{"compound": "Si(100)-(2×1) slab fully F-capped at the dimers, one F per dimer atom", "system": "etch step F2(g) → F (on a further Si) + F (on its neighbour Ge and a further Si), with the surface's Ge-Si parted (the first reaction of F2 near the Si-Ge dimer bond of (*Ge)2(*GeF)SiF; Ge in place of three of the site's Si neighbours), 1.18 nm² supercell", "method": "transition-state theory on r2SCAN+rVV10", "remark": "this method missed its lab check on barriers; another bond may react more easily", "log10 of the rate of crossing the barrier in s⁻¹ (from the gas at 1 Torr, per free site, 25 °C)": 5.0, "log10 of the rate of crossing the barrier in s⁻¹ (from the gas at 1 Torr, per free site, 250 °C)": 4.3, "log10 of the rate of crossing the barrier in s⁻¹ (from the gas at 1 Torr, per free site, 600 °C)": 4.1}
{"compound": "OH-terminated SiO2(101) (α-cristobalite, single silanols, 4.9 OH nm⁻²)", "system": "etch step (*O)3ZrF + H2O(g) → (*O)2ZrF(OH)···*OH (H2O adding across the Zr-O back bond; Zr in place of the reacting Si atom), cell area 1.63 nm²", "method": "transition-state theory on HSE06-D3(BJ)//r2SCAN+rVV10 with a CCSD(T) cluster correction", "remark": "r2SCAN+rVV10 missed its lab check on barriers", "log10 of the rate of crossing the barrier in s⁻¹ (from the gas at 1 Torr, per free site, 250 °C)": 3.5, "log10 of the rate of crossing the barrier in s⁻¹ (from the gas at 1 Torr, per free site, 600 °C)": 3.0, "log10 of the rate constant of crossing the barrier in s⁻¹ (from the adsorbed state, 25 °C)": -1.2, "log10 of the rate constant of crossing the barrier in s⁻¹ (from the adsorbed state, 250 °C)": 4.9, "log10 of the rate constant of crossing the barrier in s⁻¹ (from the adsorbed state, 600 °C)": 8.2}
{"compound": "β-Si3N4(0001) terminated with 6.0 NH2/nm² and 6.0 NH/nm²", "system": "etch step (*N)2(*NH)Si(NH2) + H2O(g) → (*N)2(*NH)Si(OH) + NH3(g) (H2O replacing NH2), 1.50 nm² supercell", "method": "transition-state theory on ωB97M-V//r2SCAN+rVV10 with a CCSD(T) cluster correction", "remark": "r2SCAN+rVV10 missed its lab check on barriers", "log10 of the rate of crossing the barrier in s⁻¹ (from the gas at 1 Torr, per free site, 25 °C)": -21.8, "log10 of the rate of crossing the barrier in s⁻¹ (from the gas at 1 Torr, per free site, 250 °C)": -11.7, "log10 of the rate of crossing the barrier in s⁻¹ (from the gas at 1 Torr, per free site, 600 °C)": -6.3, "log10 of the rate constant of crossing the barrier in s⁻¹ (from the adsorbed state, 25 °C)": -17.2, "log10 of the rate constant of crossing the barrier in s⁻¹ (from the adsorbed state, 250 °C)": -4.8, "log10 of the rate constant of crossing the barrier in s⁻¹ (from the adsorbed state, 600 °C)": 1.7}
{"compound": "otherwise H-passivated Si(001)-2×1 surface", "system": "reaction SiH2Cl2(g) → SiH2Cl* + Cl* (dissociative adsorption; SiH2Cl goes to the Ge atom and Cl to the Si atom) at the two atoms of one dimer (bare Si and bare Ge), 2.36 nm² supercell", "method": "transition-state theory on r2SCAN+rVV10", "remark": "this method missed its lab check on barriers", "log10 of the rate of crossing the barrier in s⁻¹ (from the gas at 1 Torr, per free site, 400 °C)": 2.8, "log10 of the rate of crossing the barrier in s⁻¹ (from the gas at 1 Torr, per free site, 600 °C)": 2.5, "log10 of the rate of crossing the barrier in s⁻¹ (from the gas at 1 Torr, per free site, 800 °C)": 2.3, "log10 of the rate of crossing the barrier in s⁻¹ (from the gas at 1 Torr, per free site, 1000 °C)": 2.2, "log10 of the rate constant of crossing the barrier in s⁻¹ (from the adsorbed state, 400 °C)": 10.9, "log10 of the rate constant of crossing the barrier in s⁻¹ (from the adsorbed state, 600 °C)": 11.1}